Computed values

Formula; Symmetry; System; Method; Average volume per atom [Å^3/atom]
monoclinic AlGaTe2Se; Cc; -; r²SCAN; 30
cubic SnCuPdLu; F-43m; -; r²SCAN; 18
monoclinic Al2P; C2/m; -; GGA-PBEsol; 17
tetragonal Al2GeSe; I-42d; -; GGA-PBEsol; 24
orthorhombic PdFrH; Cmcm; -; BEEF-vdW; 30
MgLa2Y; P4mm; -0.8% biaxial strain in the (001) plane; SOGGA; 30
TaNbSiC3; P3m1; -; SCAN+rVV10; 13
rhombohedral NbScP2; R-3m; -; GGA-PBEsol; 17
rhombohedral Sn3Cd5Se8; R-3m; under biaxial strain of +1.5% in the (0001) plane; HSE; 25
tetragonal Bi4Sr3BaCs4; I-42m; -; GGA-PBEsol; 49
cubic HfCa6Se2S6; Fm-3m; -; HISS+SOC; 25
monoclinic SiGeC3; Cm; -; rev-vdW-DF2; 11
tetragonal PdLaAs; I41md; -; SevenNet-0 (machine-learned potential); 23
trigonal ZrTiSe3Te; P3m1; -; r2SCAN+rVV10; 25
rhombohedral SnSi2C; R3m; -; SG4; 18
monoclinic GaSc4PS2; P2/m; -; PET-OMat-S (machine-learned potential); 19
monoclinic Ge4Si3C; Pm; under biaxial strain of -2.4% in the (100) plane; PET-OMat-S (machine-learned potential); 18
tetragonal Be4CsP3; P4/mmm; at 16 GPa; r²SCAN; 14
orthorhombic Al3As2Sb; Imm2; -; N12; 24
In5AsSb4; Cm; -; GGA-PBEsol; 33
cubic SnGa3; Pm-3m; -; MS-B86bl; 21
monoclinic VTaTi2C2; Cm; -; PET-OMat-S (machine-learned potential); 13
cubic TlPt3; Pm-3m; -; GGA-PBEsol; 16
hexagonal In2Ni4YLa; P-6m2; -; GGA-PBEsol; 18
Ga3AlPAs3; R3m; +1.2% biaxial strain in the (11-20) plane; r2SCAN+rVV10; 22
tetragonal AlRu3Mo4; P4/mmm; -; LDA; 14
tetragonal MgK2GeSe4; I-42m; under biaxial strain of +3.6% in the (110) plane; GGA-PBEsol; 27
monoclinic Zn10PtPd; C2/m; -; LDA; 13
rhombohedral Al3CoTa2; R-3m; at 5 GPa; MACE-MPA-0 (machine-learned potential); 14
trigonal GaIn3SbAs3; P3m1; -; PET-OMat-S (machine-learned potential); 30
orthorhombic Ga2Al2AsSb3; Pmm2; -; PET-MAD-S 1.6 (machine-learned potential); 28
rhombohedral SnLa2CaO6; R3; -; GGA-PBEsol; 14